Calculated properties

r2SCAN predicts that N at the Σ3 symmetric tilt boundary with (111) boundary plane and [1-10] tilt axis in fcc Cu (most stable interstitial site, one solute atom per 0.66 nm²) (remark: this method missed its lab check) has a segregation energy from an interstitial site in bulk Cu (negative if bound) of -0.09 eV.